DFT results

r2SCAN+U gives cubic Co1 F6 Mg1 Tl2 in Fm3̄m a volume of 13.9 Å³/atom.
r2SCAN+rVV10 gives orthorhombic Bi2 Sr2 Zn1 in Pbcm a volume of 33.4 Å³/atom.
r2SCAN predicts that orthorhombic Al2 Bi1 Y6 in Immm has a volume of 28.8 Å³/atom.
r2SCAN predicts that hexagonal Gd5 P12 Ru19 in P6̄2m has a volume of 14.9 Å³/atom.